Computed values

orthorhombic MgSc5SnZr in Amm2 | AM05 | N(E) within ~0.4 eV of E_F: 1.386 states/eV per atom
tetragonal perovskite KNbO3, Se_O center (next to 2 Nb), substituted fraction x = 1/24 | DFT-HSE06 (remark: doubtful: it includes the strain energy of another functional's geometry) | substitutional energy: 5.4 eV
AlAu5, film, in (10-10) orientation,, film thickness ca. 13 Å, Miller–Bravais indices {11-20} in the hexagonal parent, Ag substitution at the outermost Au positions | DFT-PBEsol | workfunction: 4.4 eV
monoclinic C4HfMoTa2 in C2/m, (010) slab, 6.3 Å thick film | r2SCAN+SOC | N(E) within ~0.2 eV of E_F: 0.369 states/eV per atom
cubic perovskite O3SrTi, Ca_Sr center, substituted fraction x = 1/8 | DFT-HSE06 (remark: doubtful: the cell's symmetry or starting geometry may have kept it from a lower structure) | calculated widest band gap in the vicinity of the Fermi level: 3.353 eV | calculated E_gap (HOMO-LUMO): 3.353 eV [experimental value: undoped O3SrTi (Pm-3m): band gap 3.2 eV (298 K)]
Ac2SiBr2, neutral Si-on-Br antisite in a sheet, 35-atom cell | DFT-PBEsol | largest single-site spin moment (m_max): 0.029 μ_B
LaPdPb in P-62m, (10-10) surface, 6.7 Å film | vdW-DF3-opt2 | calculated VBM–CBM gap: 0.0 eV
LiNbO3-type GeO3Zn, As_Ge center, substituted fraction x = 1/8 | PBEsol+D3(BJ) | net spin magnetization integrated over the cell: 0.925 μ_B | largest single-site spin moment (m_max): 0.201 μ_B
monoclinic Be2Te3Zn in Cc | mBEEF (remark: doubtful: it includes the strain energy of another functional's geometry) | ΔE_f: -0.5 eV/atom
monoclinic IrLa4PdTe2 in P2/m, V_La^{0} center (next to 1 Ir, 2 Pd and 3 Te), 32-atom simulation cell | DFT-HSE06 | N(E) within ~0.4 eV of E_F: 0.515 states/eV per atom
rhombohedral AlN7Sc4Y2 in R-3m, V_N^{0} center (site 2 of 4), 42-atom simulation cell | DFT-PBEsol | calculated widest band gap in the vicinity of the Fermi level: 0.266 eV | calculated E_gap (HOMO-LUMO): 0.000 eV
Pt2In3 in P-3m1, Hf substituting for In (11-fold site), 16.7% Hf | DFT-PBEsol | N(E) within ~0.4 eV of E_F: 0.296 states/eV per atom